First-principles data

Crystal & Case & Functional & Remark & Bond dissociation energy at 0 K [eV] \\
\hline
gas-phase dissociation SiF(OMe) → SiF + OCH3 & - & r2SCAN-D4//ωB97X-D3(BJ) & not checked against measurements & 4.74 \\
the gas-phase dissociation SbH2(OMe) → SbH(OMe) + H & - & PBE0-D3(BJ)//ωB97X-D3(BJ) & not checked against measurements & 2.65 \\
the gas-phase dissociation WOI → WO + I & - & ωB97M-V//ωB97X-D3(BJ) & not checked against measurements; a ground state's spin is unsure & 2.93 \\
the gas-phase dissociation NbO → Nb + O & - & CCSD(T)//ωB97X-D3(BJ) & not checked against measurements; some of this molecule's thresholds have a large triples correction & 7.75 \\
gas-phase dissociation nPrOH → nPr + OH & parent molecule: 1-propanol & CCSD(T)//ωB97X-D3(BJ) & not checked against measurements & 3.97 \\
the gas-phase dissociation MoOCl4 → MoCl4 + O & - & ωB97M-V//ωB97X-D3(BJ) & not checked against measurements; unsure, as CCSD(T) disagrees & 4.34 \\
the gas-phase dissociation AlMe2(SiMe3) → AlMe(SiMe3) + CH3 & - & PBE0-D3(BJ)//ωB97X-D3(BJ) & not checked against measurements & 3.26 \\
Fe(PF3) → Fe + PF3 (gas phase) & - & ωB97M-V//ωB97X-D3(BJ) & not checked against measurements; a ground state's spin is unsure & -0.23 \\